When Be$_{11}$SiB$_{2}$C$_{4}$ (Pmmn) is calculated with r²SCAN+rVV10, the mean atomic volume is 7.3 Å³ per atom.
When Tl$_{2}$Cu$_{2}$GeTe$_{4}$ (Fmm2) is calculated with HSEsol, the total magnetic moment per atom is 0.00 μB/atom.
Experiment gives Sr2NiTeO6 (monoclinic distorted perovskite, C2/m) a density of 6.15 g/cm³ (X-ray density, X-ray diffraction). We ran r²SCAN+U on Sr$_{2}$NiTeO$_{6}$ (I4/m) and found that its D$_{calc}$ is 6.12 g/cc and its decomposition energy (negative if stable) is -42 meV atom⁻¹.
We ran r²SCANh on NaLi$_{3}$SiS$_{4}$ (Cc) and found that its total magnetic moment per atom is 0.00 μB/atom.
When VTc(SO4)3 (R3) is calculated with r²SCAN, the total magnetic moment per atom is 0.00 μB/atom.
We ran r²SCAN+rVV10 on TlNbOBr$_{4}$ (C2) and found that its D$_{calc}$ is 5.56 g/cc, its decomposition energy (negative if stable) is -24 meV atom⁻¹ and its E$_{coh}$ is 3.97 eV atom⁻¹.
We ran r²SCAN on CaYReH$_{6}$ (F$\bar{4}$3m) and found that its mean atomic volume is 10.2 Å³ per atom.
We ran PBE on Sr$_{2}$MgSb$_{2}$ (Cmc2$_{1}$) and found that its formation energy is -0.94 eV atom⁻¹.
We ran PBE on Cr3Hf2Ta2O12 (C2/m) and found that its D$_{calc}$ is 7.67 g/cc and its E$_{coh}$ is 6.70 eV atom⁻¹.
We ran r²SCAN+U+rVV10 on Mn4AsCl5 (P-1) and found that its calculated bandgap energy is 2.34 eV.
When LiIr(SO4)2 (C2/m) is calculated with r²SCAN, the D$_{calc}$ is 4.86 g/cc, the decomposition energy (negative if stable) is 6 meV atom⁻¹ and the E$_{coh}$ is 4.49 eV atom⁻¹.
We ran PBE on La$_{2}$GeHI (R3m) and found that its total magnetic moment per atom is 0.00 μB/atom.
We ran the RPA on two polymorphs (on PBEsol's orbitals) on alpha-sodium aluminate and found that its E$_{RPA}$ − E$_{RPA}$(other polymorph) is 25 meV atom⁻¹.
When AgMgO$_{2}$ (P4$_{2}$/mmc) is calculated with r²SCAN, the total magnetic moment per atom is 0.00 μB/atom.
We ran r²SCAN on VCr$_{2}$Si (Fm$\bar{3}$m) and found that its D$_{calc}$ is 6.15 g/cc, its decomposition energy (negative if stable) is -28 meV atom⁻¹, its E$_{coh}$ is 4.42 eV atom⁻¹ and its total density of states (TDOS) at E$_{F}$ is 0.10 per eV per atom.
We ran r²SCAN+rVV10 on Sr$_{3}$AsCl$_{3}$ (Pm$\bar{3}$m) and found that its total magnetic moment per atom is 0.00 μB/atom.